| crystal | symmetry | case | theory | remark | result | expt. |
|---|---|---|---|---|---|---|
| CaNiAu | Imma, No. 74 | - | PET-OMat-S (machine-learned potential) | - | lowest zone-center optical phonon frequency (negative if imaginary) 59.12 cm-1 | - |
| Ge4MgSSe4 | R3m | - | DFT-PBEsol | - | electron band mass 0.23 m₀ | - |
| SrAgO2 | P4/mmm, No. 123 | [001] axis strained uniaxially by +0.8% | DFT-HSE06 | without LO-TO splitting | highest optical phonon frequency at Γ 559 cm-1 | - |
| NaIrF6 | R-3, No. 148 | - | DFT-r2SCAN | doubtful: the cells may be in different spin or electronic states, so their differences needn't come from the stated change | largest atomic spin magnetic moment 1.050 μB | - |
| ScTiZr6Cu4 | I4mm, No. 107 | -2.4% equibiaxial strain in (001) | BEEF-vdW | - | density of states N(E) averaged over approximately EF ± 0.4 eV 0.764 states/eV per atom | - |
| K2AgTlI4 | P2/m, No. 10 | - | PET-OMat-S (machine-learned potential) | - | volume 43.3 A^3/atom | - |
| Sr2Ni2Ru2Si3Ge | C2, No. 5 | -0.75% equibiaxial strain in (001) | r²SCAN+rVV10 | - | density of states N(E) averaged over approximately EF ± 0.2 eV 0.346 states/eV per atom; energy relative to the unstrained structure 1.258 meV atom⁻¹; average in-plane stress (tensile positive) -1.578 GPa | - |
| CsAgH3 | I4/mmm | - | DFT-r2SCAN | without LO-TO splitting | highest optical phonon frequency at Γ 1771 cm-1 | - |
| Pb3SnS3Se | R3m, No. 160 | - | DFT-PBEsol | - | elastic constant C44 49.94 GPa; Poisson's ratio (Hill) 0.265; polycrystalline longitudinal sound velocity 3.688 km s⁻¹; vt (polycrystal) 2.086 km s⁻¹; Debye temperature from elastic wave velocities 233.8 K | - |
| cubic zinc selenide | - | external pressure of 1 GPa | DFT-r2SCAN | - | εs 9.3 | ZnSe (F-43m) at ambient pressure: static permittivity 9.2 (300 K) |
| tellurium dioxide | Fdd2, No. 43 | - | HISS | - | calculated band-gap energy 5.34 eV | TeO2 (α, P41212): optical gap 3.75 eV |
| ilmenite-type sodium manganese trichloride | - | - | DFT-r2SCAN | - | formation energy per atom -1.82 eV atom⁻¹ | formation enthalpy -214.5 kcal/mol, or -1.86 eV/atom (298 K, solution calorimetry) |
| BiSc3In2N6 | P3m1, No. 156 | - | DFT-PBEsol | - | density 7.310 g/cc; mean nearest-neighbor separation 2.288 Å; lattice parameter a 3.267 Å; lattice parameter c 16.16 Å; mean Bi-site bond distance (CN = 6) 2.499 Å | - |
| Ni2PdGe | P4/mmm | - | DFT-r2SCAN | - | density 9.981 g/cc; mean nearest-neighbor separation 2.586 Å; lattice parameter a 3.688 Å; lattice parameter c 3.625 Å; mean Pd-site bond distance (CN = 12) 2.593 Å | - |
| CdZn3S3Te | P3m1, No. 156 | external pressure of 0.5 GPa | DD-RSH-CAM | - | calculated band-gap energy 1.57 eV | - |
| AuSnSb2 | Cmmm, No. 65 | - | rev-vdW-DF2 | without LO-TO splitting | highest optical phonon frequency at Γ 132 cm-1 | - |
| Ta4CN | C2/m, No. 12 | - | PET-OMat-S (machine-learned potential) | - | bulk modulus K 250 GPa | - |
| Nb2GaAl3 | R-3m | at 6 GPa | DFT-r2SCAN | - | volume 15.0 A^3/atom | - |
| aluminum arsenate | P2/c, No. 13 | - | DD-RSH-CAM+SOC | - | calculated lowest direct band-gap energy E_dir 6.528 eV | - |
| half-Heusler ZrRuTe | - | [111] axis strained uniaxially by +1.6% | PBEsol on HSE06 bands + SOC | - | electron mobility averaged over all directions at 300 K 170.0 cm²/Vs; electron mobility μe in the loading direction at T = 300 K 203.4 cm²/Vs; mean electron mobility transverse to the applied stress at 300 K 153.4 cm²/Vs; 300 K hole mobility μp, avg. over crystal directions 134.8 cm²/Vs; μp (∥ stress, 300 K) 77.10 cm²/Vs; μp (⊥ stress, avg., 300 K) 163.6 cm²/Vs | - |
| cubic KTO | - | - | DFT-PBEsol | without LO-TO splitting | highest optical phonon frequency at Γ 536 cm-1 | highest zone-centre phonon 838 cm⁻¹ (cubic perovskite, 232 K, infrared reflectance) |
| HfIrPtNi | Pmmm, No. 47 | - | rMS-RPBEl | - | magnetic moment per atom 0.15 μ_B/atom | - |
| SnGeP2 | I-42d | - | MS0 | - | volume 22.7 A^3/atom | - |
| MnSi4 | Im-3m, No. 229 | in the MnGe4 lattice | DFT-r2SCAN | doubtful; without LO-TO splitting | highest optical phonon frequency at Γ 334 cm-1 | - |
| K5H4F | R-3m | - | DFT-PBEsol | - | εs 7.5 | - |
| europium dicarbide | I4/mmm, No. 139 | - | DFT-PBEsol | doubtful: the average over energy may be far from the value at the Fermi level itself, and can even change the other way | density of states N(E) averaged over approximately EF ± 0.2 eV 2.200 states/eV per atom; Fermi velocity averaged over the Fermi surface 0.702 10⁵ m/s; spin polarisation near the Fermi level 94.32 % | - |
| TiRuRhMg | F-43m, No. 216 | - | DFT-r2SCAN | - | electron-phonon coupling strength λ 0.309; electron mean free path λ (300 K) 8.795 nm | - |
| Pt7Zn | Fm-3m, No. 225 | - | optB86b-vdW | doubtful | density of states N(E) averaged over approximately EF ± 0.2 eV 1.074 states/eV per atom | - |
| KAlSe2 | I-42d, No. 122 | - | r²SCAN+rVV10 | - | formation energy per atom -1.29 eV atom⁻¹ | - |
| MgHgSn2P4 | I-4, No. 82 | - | DFT-PBEsol | doubtful: two programs disagree under PBEsol | reciprocal of the direction-averaged inverse hole effective mass 0.207 m₀ | - |
| La2PtS | R-3m, No. 166 | - | DFT-r2SCAN | - | density of states N(E) averaged over approximately EF ± 0.2 eV 0.694 states/eV per atom; Fermi velocity averaged over the Fermi surface 2.579 10⁵ m/s | - |
| Sc2Pt3Zn | P-3m1, No. 164 | - | PET-OMat-S (machine-learned potential) | - | formation energy per atom -1.01 eV atom⁻¹ | - |